Computed values

Calculations on the reaction O2* → 2 O* on Ru(10-15) precovered with 0.6 cymene per nm² (1.69 nm² cell, cymene: p-cymene) with r²SCAN+rVV10//rev-vdW-DF2 (remark: the same calculation in rev-vdW-DF2 missed its lab check on clean surfaces' barriers; the search may have missed a lower arrangement of the layer; any barrier to entering the layer is left out) yield a transition-state energy relative to the gas-phase reactant of -2.71 eV.
Calculations on the reaction HI* → H* + I* on Rh(111) precovered with 1.9 acac per nm² (1.57 nm² cell, acac: acetylacetonate) with RPBE//rev-vdW-DF2 (remark: any barrier to entering the layer is left out; the saddle is mainly another motion than the bond's breaking) yield a transition-state energy relative to the gas-phase reactant of 0.22 eV.